Computed values

Task: estimate the MACE-MPA-0 (machine-learned potential) result for L10 FePt (at 6 GPa).
Answer: minimum optical phonon frequency ω$_{min}$ at the Γ point (imaginary modes negative) 164.9 cm⁻¹

Task: estimate the DFT-PBEsol result for tetragonal GeO$_4$Sn [#113].
Answer: minimum optical phonon frequency ω$_{min}$ at the Γ point (imaginary modes negative) 117.7 cm⁻¹, directionally averaged lattice thermal conductivity κ$_L$ at 300 K 20.80 W/mK, basal-plane (⊥ c) lattice thermal conductivity at T = 300 K 17.77 W/mK, lattice thermal conductivity κ$_L$ along c at 300 K 26.86 W/mK and isotropic average of the lattice thermal conductivity tensor at 300 K in the absence of isotopic disorder 21.61 W/mK

Q: What does DFT (r2SCAN) give for orthorhombic AlIn$_3$La$_3$Mg$_2$Y$_3$ [#44]?
A: The minimum optical phonon frequency ω$_{min}$ at the Γ point (imaginary modes negative) is 35.27 cm⁻¹.

Task: estimate the DFT (LDA) result for HfRuIrSi2 [I-4m2].
Answer: minimum optical phonon frequency ω$_{min}$ at the Γ point (imaginary modes negative) 74.55 cm⁻¹

Q: What does DFT-PBEsol give for tetragonal Ag$_2$Br$_3$Cl$_2$Cs$_3$ [#139] (+2% uniaxial strain along [110])?
A: The minimum optical phonon frequency ω$_{min}$ at the Γ point (imaginary modes negative) is 15.60 cm⁻¹, the relative permittivity ε$_r$ (electronic contribution, averaged over directions) is 3.220 and the mean long-wavelength refractive index is 1.795.

Q: What does r2SCAN+rVV10 give for GaAl3N3As [P3m1] (on the lattice of GaAl3N3Sb)?
A: The minimum optical phonon frequency ω$_{min}$ at the Γ point (imaginary modes negative) is 48.02 cm⁻¹.

Q: What does DFT-PBEsol give for tetragonal CuLiNa$_2$O$_2$ [#139]?
A: The minimum optical phonon frequency ω$_{min}$ at the Γ point (imaginary modes negative) is 162.7 cm⁻¹, the relative permittivity ε$_r$ (electronic contribution, averaged over directions) is 3.934, the directionally averaged lattice thermal conductivity κ$_L$ at 300 K is 7.395 W/mK, the basal-plane (⊥ c) lattice thermal conductivity at T = 300 K is 4.341 W/mK, the lattice thermal conductivity κ$_L$ along c at 300 K is 13.50 W/mK and the isotropic average of the lattice thermal conductivity tensor at 300 K in the absence of isotopic disorder is 7.474 W/mK.

Task: estimate the hybrid DFT (HSE06) result for MgCd4S5 [R3m] (-3.6% biaxial strain in the (11-20) plane, other dimensions held).
Answer: minimum optical phonon frequency ω$_{min}$ at the Γ point (imaginary modes negative) 26.95 cm⁻¹

Task: estimate the DFT (r2SCAN) result for In2GaAsPSb [Cm] (+3.38% shear strain between [100] and [010]).
Answer: minimum optical phonon frequency ω$_{min}$ at the Γ point (imaginary modes negative) 50.16 cm⁻¹

Task: estimate the DFT-PBEsol result for ceria (CeO$_2$) [#225] (-0.75% uniaxial strain along [001]).
Answer: minimum optical phonon frequency ω$_{min}$ at the Γ point (imaginary modes negative) 282.7 cm⁻¹

Task: estimate the PET-OMat-S (machine-learned potential) result for tetragonal B$_7$NP$_6$ [#119].
Answer: minimum optical phonon frequency ω$_{min}$ at the Γ point (imaginary modes negative) 34.05 cm⁻¹

Task: estimate the DFT-PBEsol result for trigonal Br$_6$CsHgIn [#149].
Answer: minimum optical phonon frequency ω$_{min}$ at the Γ point (imaginary modes negative) 26.21 cm⁻¹, relative permittivity ε$_r$ (electronic contribution, averaged over directions) 3.442 and mean long-wavelength refractive index 1.855